{"compound": "Y2AgAuTe", "space_group": "Amm2", "method": "AM05", "remark": "doubtful: it includes the strain energy of another functional's geometry", "energy relative to the composition-weighted average of Y2Ag2Te and Y2Au2Te in their P-6m2 forms [meV/atom]": -3.993}